First-principles data

[GGA-PBE] CdI2-type Te2V, freestanding sheet, 3 monolayers: theoretical band gap = 0.00 eV
[BLYP] ordered In0.25Ga0.25Al0.5N (#6): theoretical widest band gap in the vicinity of the Fermi level = 1.790 eV, theoretical energy gap between occupied and unoccupied states = 1.790 eV
[PET-MAD-S 1.6+D3(BJ) (machine-learned potential)] AgBrClCu (#156): average volume per atom = 23.8 Å3/atom
[LDA] TaWSe4 (P-6m2): DOS within ~0.4 eV of E_F = 0.374 states/eV per atom
[r²SCAN] Cu4Pt(001) slab (#71), 6.6 Å thick: DOS within ~0.2 eV of E_F = 0.427 states/eV per atom
[GGA-PBEsol] CaSn(010) slab (#63), 11.3 Å thick (remark: doubtful: it includes the strain energy of another functional's geometry): specific surface energy = 0.46 J m-2
[r²SCAN] Zr3NbC4 (R-3m), N substituting for C (next to 6 Zr), 1 in 16: ΔE_sub = -2.24 eV
[GGA-PBEsol] ThGe2 (Cmmm), Ba substituting for Th, 25% Ba: DOS within ~0.4 eV of E_F = 0.506 states/eV per atom